DFT results

| crystal | symmetry | theory | result | experiment |
|---|---|---|---|---|
| Sr₂Pd₃CuGe₄ | P4̄m2 | r²SCAN | K0 83 GPa | - |
| Cs₂BaPu₂O₇ | I4/mmm | r2SCAN+U | average net Bader charge per Cs atom 0.85 e; average net Bader charge per Ba atom 1.59 e; average net Bader charge per Pu atom 2.57 e; average net Bader charge per O atom -1.20 e | - |
| W₇Mn | R3̄m | r²SCAN | average net Bader charge per W atom -0.04 e; average net Bader charge per Mn atom 0.27 e | - |
| alpha-La₂S₃ | - | r2SCAN+rVV10 | calculated Eg 1.11 eV | La2S3 (phase not stated): band gap 2.91 eV |
| CsK₃S₂ | P4̄m2 | r2SCAN+rVV10 | V/N 36.1 Å³/atom | - |
| Pt₂MnSi | Cmcm | r²SCAN | d(log moment)/d(log volume) 0.28; B 180 GPa | - |
| Ag₇Au₂Al₂ | C2/m | r²SCAN | optical absorption per unit volume of a small spherical particle in water between 400 and 700 nm 20 μm²/μm³; optical absorption per unit volume of a small spherical particle in water between 700 and 1350 nm 3.3 μm²/μm³ | - |
| Ca₁₂Bi₄N₃S | Im3̄m | r2SCAN+rVV10 | elastic shear modulus 41.9 GPa; Young modulus 99.9 GPa; Poisson coefficient 0.19; ρ 4.70 g/cc; B 54.2 GPa; Ranganathan–Ostoja-Starzewski anisotropy index 0.01 | - |